Calculated properties

Q: What does HSE06 give for Al on In's site in bixbyite In2O3 [Ia-3] (on the In site with 6 O neighbours at a mean 2.19 Å, net spin 1 μB at charge +1 and 0 μB at charge 0, in a metastable form at charge 0) (remark: the host also self-traps holes; such energies were too low in their lab check)?
A: The vertical valence-band-to-defect transition energy, initial charge +1 is 2.13 eV.